r2SCAN meta-GGA predicts that V2DyGdO8 in I-4m2 has a largest spin moment on one atom of 6.872 μB. r2SCAN meta-GGA gives Fe substituting for Al in AgAlTe2 (silver aluminium telluride) in I-42d (10% Fe) a net spin moment of the cell of 5 μB and a largest spin moment on one atom of 3.635 μB. DFT (PBEsol) gives Bi substituting for Sn in Ag2MnSnS4 in I-4 (1 in 4) (remark: doubtful) a net spin moment of the cell of 0.295 μB and a largest spin moment on one atom of 3.828 μB. r²SCAN+SOC predicts that Sn4Au4Cu3In in C2/m has a density of states within about 0.4 eV of the Fermi level of 0.331 states/eV per atom.